First-principles data

(11-20)-oriented NiCoSi4 surface (space group R-3m), thickness t = 7.5 Å; DFT-LDA; density of states N(E) averaged over approximately EF ± 0.2 eV: 0.437 states/eV per atom
TlNiFeS2 (space group I-4m2); DFT (PBE) (remark: not the ground state); density of states N(E) averaged over approximately EF ± 0.2 eV: 0.577 states/eV per atom; spin polarisation in the vicinity of the Fermi level: 44.72 %; largest atomic spin magnetic moment: 1.630 Bohr magnetons
TiNbO4 (space group Imm2), (100) surface, 5.9 Å film; r2SCAN meta-GGA (remark: doubtful: the average over energy may be far from the value at the Fermi level itself, and can even change the other way); density of states N(E) averaged over approximately EF ± 0.2 eV: 0.545 states/eV per atom
(100)-oriented AlNaSi surface (space group P4/nmm), thickness t = 6.1 Å; DFT-LDA; density of states N(E) averaged over approximately EF ± 0.2 eV: 0.292 states/eV per atom